Computed values

Measurements on MgSe (zinc blende, F-43m) find a band gap of 4.05 eV (300 K). At the G0W0 with the Wannier-Mott model (from r2SCAN) level, wurtzite MgSe (P63mc) (remark: with the binding by the Wannier-Mott model) shows a calculated optical gap by G0W0 and the Bethe-Salpeter equation of 4.47 eV and an energy of the lowest direct exciton by G0W0 and the Bethe-Salpeter equation of 4.47 eV.

At the G0W0 with the Wannier-Mott model (from r2SCAN) level, ordered Mg₀.₁₂₅Zn₀.₈₇₅Se (C2) (remark: with the binding by the Wannier-Mott model) shows a calculated optical gap by G0W0 and the Bethe-Salpeter equation of 2.86 eV.

At the G0W0 with the Bethe-Salpeter equation (from r2SCAN) level, Ba₂Sc₂O₅ (Pbam) (remark: estimated for the indirect exciton, with the direct one at 4.04 eV) shows a calculated optical gap by G0W0 and the Bethe-Salpeter equation of 3.91 eV.

At the G0W0 with the Bethe-Salpeter equation (from r2SCAN) level, cristobalite-type BPO₄ (remark: estimated for the indirect exciton, with the direct one at 10.37 eV) shows a calculated optical gap by G0W0 and the Bethe-Salpeter equation of 10.02 eV.

At the G0W0 with the Bethe-Salpeter equation (from r2SCAN) level, Na2TeO3 (P21/c) shows a calculated optical gap by G0W0 and the Bethe-Salpeter equation of 4.81 eV, an energy of the lowest direct exciton by G0W0 and the Bethe-Salpeter equation of 4.87 eV and a calculated binding energy of the exciton that the optical gap counts of 0.75 eV.

According to G0W0 with the Bethe-Salpeter equation (from r2SCAN), BaBS₃ (P1) has a calculated optical gap by G0W0 and the Bethe-Salpeter equation of 2.76 eV, an energy of the lowest direct exciton by G0W0 and the Bethe-Salpeter equation of 2.79 eV and a calculated binding energy of the exciton that the optical gap counts of 0.42 eV.

According to G0W0 with the Bethe-Salpeter equation (from r2SCAN), Tl2SnO3 (Pnma) has a calculated optical gap by G0W0 and the Bethe-Salpeter equation of 2.38 eV, an energy of the lowest direct exciton by G0W0 and the Bethe-Salpeter equation of 2.38 eV and a calculated binding energy of the exciton that the optical gap counts of 0.26 eV.

According to G0W0 with the Bethe-Salpeter equation (from r2SCAN), ordered Ge₀.₅Si₀.₅O₂ (I4̄) has a calculated optical gap by G0W0 and the Bethe-Salpeter equation of 7.30 eV, an energy of the lowest direct exciton by G0W0 and the Bethe-Salpeter equation of 7.37 eV and a calculated binding energy of the exciton that the optical gap counts of 1.32 eV.